* ferroelectric orthorhombic hafnium oxide, Sr substituting for Hf adjacent to Ta substituting for Hf: DFT-r2SCAN metastable acceptor level (-/0) above E_v 0.25 eV, metastable triple acceptor level (3-/2-) above E_v 4.65 eV